Q: What does r2SCAN on HSE06 geometries give for the Zr_La–Al_La complex in hexagonal La2O3 (charge 0, spin 1/2, about Cs symmetry, nucleus: La with 7 O at 2.40 to 2.65 Å, 4.01 Å from the atom with the most spin, mean of 2 alike) (remark: hardly checked against measurements for such a metal; this charge is never the stable one; the isotropic part lacks core polarization)?
A: The A_iso(¹³⁹La) is 18.7 MHz and the anisotropic ¹³⁹La hyperfine coupling constant b (A∥ = a + 2b) is 0.79 MHz.